First-principles data

Al5Mo (R-3c), Mo vacancy complexed with O at an interstitial site | PBEsol + defect scattering theory (remark: not checked against measurements) | direction-averaged residual resistivity per atomic percent in the dilute limit: 105 μΩ cm per at.%
clean (110) facet of NiAl, ordered monolayer of the carboxylic acid C7H5F9O2 (R-COOH → RCOO* + ½ H2, R = 1H,1H,2H,2H-perfluorohexyl), 3.46 molecules/nm², 2 per cell | optB88-vdW on rev-vdW-DF2 geometries (remark: not checked against measurements) | grafting energy per molecule from the vapour onto the ungrafted surface (favourable when negative): -2.22 eV
interstitial chlorine in amorphous indium gallium oxide (In:Ga = 1:2), at a site where it relaxes in charge state -1 to a chloride ion with Cl–In bond lengths of 2.56, 2.56 and 2.73 Å, Fermi level at the CBM, relative to ½Cl2 | HSE06 (relaxed in HSE06) (remark: a learned potential made the glass; not checked against measurements; one site in one model; includes a lasting rearrangement of the glass) | formation energy at charge -1: -0.52 eV
gaseous VPhCl3⁻, triplet, anion of: trichloro(phenyl)vanadium | ωB97X-D3(BJ) | V(center)–C(ligand) distance: 2.050 Å | V(center)–Cl(ligand) distance: 2.250 Å | smallest ∠(C–V–Cl): 106 ° | ∠(C–V–Cl)_max: 107 ° | smallest angle subtended at vanadium by two bonded chlorine atoms: 112 ° | maximum bond angle θ(Cl-V-Cl): 113 °
w-ZnO:Be with Be at 8.33% of cation sites, (0001) monodomain film, in-plane biaxial strain +3%, a single quasi-random Zn44Be4O48 configuration | r2SCAN (remark: not checked against measurements) | elastic stiffness coefficient c11 (Voigt notation): 204 GPa | elastic stiffness coefficient c12 (Voigt notation): 108 GPa | elastic stiffness coefficient c13 (Voigt notation): 103 GPa | elastic stiffness coefficient c33 (Voigt notation): 174 GPa | elastic stiffness coefficient c44 (Voigt notation): 49 GPa
InP (F-43m), ordered alloy with arsenic at a site fraction x = 1/8 on the phosphorus sublattice, In8P7As (F-43m), uncharged cell, stretched in the [111] direction with all other strains free to relax | r2SCAN | tensile stress (true) at 15% extension: 12.1 GPa | tensile stress (true) at 16.4% extension: 12.2 GPa | tensile stress (true) at 17.5% extension: 12.2 GPa | tensile stress (true) at 18.8% extension: 11.8 GPa | tensile stress (true) at 20% extension: 11.1 GPa
Q³ α-cristobalite SiO2(101) surface (4.9 SiOH nm⁻²), band of the antisymmetric C-H stretch of CH3 bonded to Si (6 modes per cell) at the reacting site after the step O-H* + SiMe3(NMe2) → O-SiMe3* + HNMe2, 1.6 nm² surface cell | PBEsol (remark: such values missed their lab check in r2SCAN+rVV10; the product may have lower forms) | ω_harm (intensity-weighted mean): 3039 cm-1
gas-phase PH3 oxidative addition at the iridium center of [Ir(acac)(CO)2] affording [IrH(acac)(PH2)(CO)2], acac: acetylacetonate | transition-state theory with Eckart tunneling on r2SCAN-D4//ωB97X-D3(BJ) (remark: the same calculation in ωB97M-V missed its lab check on rates; may be far slower at low pressure) | base-10 logarithm of the limiting high-pressure rate constant k_∞ in cm³ molecule⁻¹ s⁻¹ at 100 °C: -24.3 | base-10 logarithm of the limiting high-pressure rate constant k_∞ in cm³ molecule⁻¹ s⁻¹ at 200 °C: -22.0 | base-10 logarithm of the limiting high-pressure rate constant k_∞ in cm³ molecule⁻¹ s⁻¹ at 300 °C: -20.4 | base-10 logarithm of the limiting high-pressure rate constant k_∞ in cm³ molecule⁻¹ s⁻¹ at 400 °C: -19.3
free-standing (-111) slab of monoclinic (P21/c) HfO2 with 6 cation layers, unpassivated, 44 Å² cell containing 2 Gd_Hf and 1 oxygen vacancy, dopants in the second cation layer from the surface | PBEsol on r2SCAN+rVV10 geometries (remark: the same calculation in r2SCAN+rVV10 missed its lab check; includes a move of the O vacancy to the surface) | E_seg vs. mid-film position (negative = favourable): -0.490 eV per Gd
monoclinic HfO2(-111) hydroxylated to 2.3 bridged and 2.3 terminal OH groups/nm², N atom (bonded to 2 C and Si, and to Hf of the surface) of intact adsorbed SiH2(NMe2)2, areal coverage of 0.76 per square nanometer | r2SCAN ΔSCF on r2SCAN+rVV10 geometries (remark: not checked against measurements; a bond of the surface opens) | core-level N 1s binding-energy shift (relative to N bonded to 2 C and Si in gaseous SiH2(NMe2)2): -0.19 eV | initial-state part of the N 1s shift (relative to N bonded to 2 C and Si in gaseous SiH2(NMe2)2): 1.33 eV | final-state (screening) part of the N 1s shift (relative to N bonded to 2 C and Si in gaseous SiH2(NMe2)2): -1.52 eV
MgO, substitutional Tc impurity at the Mg site, total magnetic moment 3 μB for q = +2 and 2 μB for q = +1 | HISS (remark: such values missed their lab check) | luminescence band width at 0 K for capture of a hole by the defect with charge +1: 0.75 eV
wurtzite AlN (P63mc), Pd on Al's site, charge -1, spin 1, about Cs symmetry, nucleus: Al with 4 N at 1.85 to 1.91 Å, 3.09 Å from the atom with the most spin, mean of 2 alike | r2SCAN on HSE06 geometries (remark: the isotropic part lacks core polarization) | isotropic hyperfine parameter a for ²⁷Al: -3.94 MHz | ²⁷Al dipolar hyperfine coupling b (A_∥ = a_iso + 2b): 0.41 MHz
monoclinic HfO2(010) slab contacted on both sides by TiN(001), with a surplus of 7.5 O atoms nm⁻², O atom (bonded to 2 Ti at 1.92 to 2.11 Å and 1 Hf at 2.07 Å; 2.9 Å from the defect's centre; 1.8 Å into the monoclinic HfO2(010) from the electrode's outer plane) at N on O's site (1.5 Å into the monoclinic HfO2(010) from the electrode's outer plane) in a stack | PBEsol ΔSCF on r2SCAN geometries (remark: atoms' shifts narrowly missed their lab check; one small model of the interface; includes a wider rearrangement of the stack; the oxide's binding energies are probably too high) | Fermi-level-referenced O 1s binding energy (calibrated with one measured line): 529.59 eV
amorphous mixed oxide of indium, gallium and zinc in the atomic proportions 1:3:2, hydroxyl's H at interstitial H (charge -1; with two electrons trapped on metals) | LAK on r2SCAN geometries (remark: such values missed their lab check, which had only other elements; a learned potential made the glass; some sites may ionize in a larger cell; some sites include a lasting rearrangement of the glass; most sites are probably less stable than at charge +1) | average absolute value of C_Q(²H) across 33 sites: 0.249 MHz | lowest absolute value of C_Q(²H) across 33 sites: 0.099 MHz | magnitude of the ²H NQCC C_Q, highest of 33 sites: 0.302 MHz | 1σ spread in the magnitude of C_Q(²H) across 33 sites: 0.049 MHz | mean magnitude of the ²H quadrupolar coupling constant C_Q over the 8 sites whose O is bonded to 1 Ga and 1 Zn: 0.269 MHz | size of the quadrupole coupling C_Q of ²H (mean over the 7 sites where its O is bonded to 1 In, 1 Ga and 1 Zn): 0.239 MHz
shorted FeCAP made of (001)-oriented Pca21 Hf0.5Zr0.5O2 and Ru(0001) electrodes, 8 cation layers, ordered alloy, hcp Ru strained to match the film, abrupt interfaces, single domain, polarization referenced to cubic fluorite | TASK on r2SCAN+rVV10 geometries (remark: the same calculation in r2SCAN+rVV10 missed its lab check; the electrode is strained by up to 5.9%; includes any change in the interface's bonding) | Φ_n(P away from electrode) − Φ_n(P toward electrode): -0.54 eV
the reaction TiCpCl3* → TiCl3* + (Cp)* on Al-terminated γ-TiAl(110) precovered with 6.6 H per nm², 1.37 nm² cell | harmonic transition-state theory on optB88-vdW//rev-vdW-DF2 (remark: the same calculation in rev-vdW-DF2 missed its lab check on clean surfaces' barriers; the layer rearranges into a lower form than its reference; counts from the reactant's rearranged layer; the top may be too high, as its layer is in a higher form than the reactant's; DFT didn't follow the whole path; may be too fast, as any rise to the separated fragments isn't counted) | log10 of the rate constant of the forward reaction in s⁻¹ at 200 °C: 1.9 | log10 of the rate constant of the forward reaction in s⁻¹ at 300 °C: 3.8 | log10 of the rate constant of the forward reaction in s⁻¹ at 400 °C: 5.1
a-Si3N4 with NH2 and NH surface densities of 4.3 and 4.3 nm⁻², band of the Si-N stretch of NH bonded to Hf and two Si (one mode per cell) at the reacting site after the step N-H* + Hf(NMe2)4 → N-Hf(NMe2)3* + HNMe2, 1.2 nm² surface cell | rev-vdW-DF2 (remark: one small patch, and a learned potential made the glass; the product may have lower forms) | mean length of the bonds involved in the stretch: 1.780 Å
aqueous-phase reaction between SiF3(SiH2CH3) and H2O2 forming SiF3(OSiH2CH3) and H2O, in pure water, 1 M undissociated molecules, continuum solvation only | LC-ωPBE-D3(BJ)/SMD//B3LYP-D4 (remark: checked against only a few measurements) | G(products) − G(reactants) at 25 °C: -534.7 kJ/mol
bare (110)-oriented tungsten surface, Si atom (bonded to 4 W of the surface) of reacted SiI4 (split into Si (on W) and 4 × I (on W)), areal coverage of 0.88 per square nanometer | r2SCAN ΔSCF on r2SCAN+rVV10 geometries (remark: its lab check passed, but had no case like this; other products may be lower) | Si 2p3/2 BE (vs. E_F, one-point calibration to experiment): 97.99 eV
YCoGe2 (Cmcm) | PBEsol | a-axis lattice constant: 4.0867 Å | unit-cell parameter b: 16.3576 Å | c lattice constant: 4.108 Å
a-InGaZnO4 (6.9 OH/nm²), surface O atom (bonded to Ga, and to W of the adsorbate; 0.6 Å below the adsorbate-free surface's top heavy atom) beside the adsorbed product of the step O-W(NtBu)2(NMe2)* + H2O → O-W(NtBu)2(OH)* + HNMe2 (earlier: W(NtBu)2(NMe2)2 binds at O-H and loses NMe2 as HNMe2), areal coverage of 0.86 per square nanometer | r2SCAN ΔSCF on r2SCAN+rVV10 geometries (remark: its lab check passed, but had no case like this; one small patch, and a learned potential made the glass; the surface is metastable, as it has a lower form; the product may have lower forms) | O 1s binding energy (referenced to the vacuum level of the adsorbate-free surface, calibrated to one measured line): 535.45 eV | O 1s BE shift from the substrate signal: 0.90 eV | O 1s core-level shift excluding final-state screening, relative to the same line of the substrate: 0.72 eV | final-state relaxation term in BE(O 1s) − BE(substrate O 1s): 0.18 eV
initially bare TiN(100), then modified (N replaced by 2 O: 8.4 per nm²), recoil ejection of O from the surface, kick along the outward normal to the O atom, which has 3 O-Ti bonds to the surface and lies 0.21 Å below the highest atom, 0.71 nm² cell at 0 K, one trajectory after a recoil of 11.51 eV | r2SCAN molecular dynamics | net upward shift of the oxygen atom 4.63 fs into the trajectory: 0.54 Å | net upward shift of the oxygen atom 9.63 fs into the trajectory: 1.07 Å | net upward shift of the oxygen atom 14.37 fs into the trajectory: 1.51 Å | net upward shift of the oxygen atom 21.11 fs into the trajectory: 2.03 Å | net upward shift of the oxygen atom 29.07 fs into the trajectory: 2.54 Å | net upward shift of the oxygen atom 38.3 fs into the trajectory: 3.04 Å
SiHCl3 adsorbed on (100)-oriented, Co/Si-terminated CoSi after prior adsorption of 8.5 Cl atoms per nm², supercell area of 1.17 nm² | rev-vdW-DF2 (remark: this method missed its lab check on clean surfaces; the surface itself rearranges) | binding energy to the surface (negative if bound): -0.35 eV
bare (111)-oriented platinum surface, C atom (bonded to H and 2 C, and to Pt of the surface) of intact adsorbed hexafluoroacetylacetone (enol), areal coverage of 0.94 per square nanometer | PBEsol ΔSCF on r2SCAN+rVV10 geometries (remark: not checked against measurements) | core-level C 1s binding-energy shift (relative to C bonded to H and 2 C in gaseous Hhfac, after adding the adsorbate-free surface's work function): -1.59 eV